Calculated properties

| Crystal | Symmetry | Theory | Refractive index (589 nm, 9° from c) | n (E ∥ b, λ = 589 nm) | Refractive index n for 589 nm light polarised nearly normal to the b–c plane |
|---|---|---|---|---|---|
| Eu(CH3ON)2(HCO2)3 | C2 | r2SCAN shifted to the HSE06 gap | 1.61 | 1.62 | 1.63 |